First-principles data

Crystal, Symmetry, Functional, Remark, net spin moment [μB per atom]
WNi, No. 123, r2SCAN meta-GGA, -, 0.0
Cr2ZrSe5, No. 12, r²SCAN+rVV10, the magnetic order is undecided, 0.0
Mo2O5, No. 14, r²SCAN+rVV10, -, 0.0
SrYCuFeO5, P4/nmm, r²SCAN+U, -, 0.0
Cu4O3(O2), C2/c, r²SCAN+U, -, 0.0
TaReB, No. 189, r2SCAN meta-GGA, -, 0.0
Mo4Si, R-3m, r2SCAN meta-GGA, -, 0.0
Sr2TaWO6, No. 87, r2SCAN meta-GGA, -, 0.0
MnGeSi2N5, No. 11, r2SCAN meta-GGA, -, 0.0
SrLa2CoO6, No. 12, r²SCAN+U, the magnetic order is undecided, 0.0
Li2Fe2Os2O9, No. 165, r2SCAN meta-GGA, -, 0.8
In2MoO6, No. 136, r2SCAN meta-GGA, -, 0.0
V3NiSb5, No. 12, r²SCAN+rVV10, -, 0.0
Fe9Sn, P4/mmm, r2SCAN meta-GGA, the magnetic order is undecided, 2.4
HfMn3Co3Ni, No. 166, r2SCAN meta-GGA, -, 1.8
BaSe2S, No. 113, r²SCAN+rVV10, -, 0.0